Calculated properties

lanthanum yttrium aluminum oxide (LaYAl$_{2}$O$_{6}$) [P4/mmm, #123], 2 + 2 superlattice by DSH → median of the optical transition energies 11.66 eV
ordered Sn$_{0.5}$Si$_{0.5}$O$_{2}$ [I4$_{1}$/a, #88] by HSE06 → median of the optical transition energies 12.37 eV
B$_{2}$AsP [P$\bar{4}$m2, #115], 1 + 1 superlattice by HSE06+BSE → median of the optical transition energies 5.959 eV
rubidium gold carbide (RbAuC$_{2}$) [P4/mmm, #123] by HSE06+BSE → median of the optical transition energies 4.662 eV
barium magnesium antimonide (BaMg$_{2}$Sb$_{2}$) [I4/mmm, #139] by PBEsol → median of the optical transition energies 2.802 eV
HfTiZr$_{2}$S$_{2}$Se$_{6}$ [Pm, #6], 1 + 1 superlattice by rev-vdW-DF2 → median of the optical transition energies 2.017 eV
Pb3SnSeSTe2 [Cm], 1 + 1 superlattice by PBEsol → median of the optical transition energies 2.002 eV
Ga$_{2}$Se$_{2}$Te [I4$_{1}$md, #109] by HSE06 → median of the optical transition energies 5.932 eV
Mg3ZnSe2S2 [Cmm2], 1 + 1 superlattice by mBJ → median of the optical transition energies 7.673 eV
magnesium carbide (Mg$_{2}$C) [Fm$\bar{3}$m, #225] by HSE06 → median of the optical transition energies 5.466 eV
CaSb2O4 [C2/m] by TASK → median of the optical transition energies 7.875 eV
zirconium sulfide (ZrS$_{2}$) [Fm$\bar{3}$m, #225] by r2SCAN → median of the optical transition energies 3.545 eV
strontium calcium titanium oxide (SrCaTi$_{2}$O$_{6}$) [P4/mmm, #123], 2 + 2 superlattice by HSE06 → median of the optical transition energies 8.497 eV
ordered Sc$_{0.5}$In$_{0.5}$N [P$\bar{4}$2$_{1}$m, #113], 2 + 2 superlattice by evGW@r²SCAN → median of the optical transition energies 6.798 eV
chalcopyrite CuAlS$_{2}$ by PBEsol+D3(BJ) → median of the optical transition energies 5.819 eV
magnesium zinc carbide (MgZnC) [P4/mmm, #123], 2 + 2 superlattice by HSE06+BSE → median of the optical transition energies 4.198 eV
cerium zirconium sulfide (CeZrS$_{4}$) [P4/mmm, #123], 1 + 1 superlattice by MS-PBEl → median of the optical transition energies 2.794 eV
titanium tin oxide (TiSnO$_{4}$) [P2/c, #13], 1 + 1 superlattice by SCAN+rVV10 → median of the optical transition energies 6.976 eV
Ag$_{2}$SiTeSe$_{2}$ [Cmc2$_{1}$, #36] by B3PW91 → median of the optical transition energies 5.423 eV
lanthanum sulfide (La$_{2}$S$_{3}$) [P2$_{1}$/m, #11] by PBEsol → median of the optical transition energies 5.104 eV
Sc2AlGaN4 [Pm], 3 + 3 superlattice by HSE06 → median of the optical transition energies 7.461 eV
PbSeS [P2/m], 1 + 1 superlattice by rSCAN → median of the optical transition energies 3.598 eV
Y2TaNbO8 [I-4], 1 + 1 superlattice by MN12-SX → median of the optical transition energies 10.50 eV
ordered Sc$_{0.5}$Ga$_{0.5}$N [Pmc2$_{1}$, #26] by r²SCANh → median of the optical transition energies 7.164 eV
tetragonal scheelite BiVO4 [I41/a] by PBEsol → median of the optical transition energies 5.378 eV
scheelite-type YTaO$_{4}$ by HSE06 → median of the optical transition energies 10.50 eV
magnesium zinc arsenide (Mg$_{2}$ZnAs$_{2}$) [P3m1, #156] by LDA → median of the optical transition energies 3.215 eV
ScGaInAlN$_{4}$ [Pm, #6], 1 + 1 superlattice by DD-r²SCANH → median of the optical transition energies 8.013 eV
Cs$_{2}$LaScCd$_{2}$S$_{6}$ [Amm2, #38], 2 + 2 superlattice by HSE06 → median of the optical transition energies 7.032 eV